Computed values

In3BiO6 in R3 by r2SCAN => effective hole mass m_h* along the direction of largest mass 2.96 mₑ, splitting between the top two valence bands at the VBM 1.44 eV, minimum energy separation to the next conduction band for states near the CBM 1.88 eV, smallest separation ΔE_min to the next band for near-edge hole states 1.18 eV
Ru2B3 in P6_3/mmc by r2SCAN => ρ(300 K) 5.1 μΩ·cm
InKCl4 in I4_1/a by r2SCAN => crystal density 2.71 g/cm3, E_compound − E_competing phases 9 meV atom⁻¹, cohesive energy E_c 3.11 eV per atom
Pt2BaGe2 in P4/nmm by r2SCAN, for the best-conducting or the mean polarisation => energy of the lowest-lying plasmon mode for the most conducting or the mean polarization 12.62 eV
CoSCl6 in R-3 by r2SCAN => max. atomic moment 2.53 μ_B, saturation magnetization 0.00 T, energetic preference for ferromagnetism over the lowest-lying alternative ordering -5 meV per magnetic atom
Li2MgSb in Fm-3m by r2SCAN, from the optical spectrum => intraband plasma frequency 6.01 eV
β-InSe in P63/mmc by r2SCAN+rVV10 => effective hole mass m_h* along the direction of largest mass 1.74 mₑ, splitting between the top two valence bands at the VBM 1.17 eV, minimum energy separation to the next conduction band for states near the CBM 1.03 eV, smallest separation ΔE_min to the next band for near-edge hole states 0.99 eV, mean effective mass m* of the heavier charge carrier 0.32 mₑ [experiment: InSe (γ, R3m): hole mass 0.17 m_e (along c, photoluminescence)]
Sr2AlSbO6 in C2/m, element: Sb by r2SCAN, harmonic => softest optical mode frequency at the Γ point (r2SCAN, negative for an unstable mode) 16 cm^-1, maximum Γ-point phonon frequency ω_max (r²SCAN, no non-analytic term correction) 817 cm^-1, DFT (r2SCAN) frequency of the lowest-lying period-doubling lattice mode (imaginary taken as negative) 72 cm^-1, largest imaginary phonon frequency (r2SCAN, given as negative, 0 if none) 0 cm^-1, maximum phonon frequency (r2SCAN) 817 cm^-1, phonon DOS centroid (r2SCAN) 348 cm^-1